Within r2SCAN meta-GGA, nitrogen hopping between interstitial positions in tantalum hemicarbide (Ta2C) (P-3m1) (transition state (highest barrier) for 3D diffusion, N surrounded by 6 Ta, host C off its lattice positions) is found to have a nearest N–Ta separation of 2.13 Å and an off-center displacement of N from the vacancy at the nearest ideal C site of 0.12 Å.